A scandium atom occupying an antimony lattice site (Sc_Sb) in rhombohedral Sb2Te3 was studied in DD-RSH-CAM, where its distance from the Sc atom to its nearest neighbour, Te (charge 0) equals 2.94 Å and its displacement of the Sc atom from the lattice site (charge 0) equals 0.21 Å.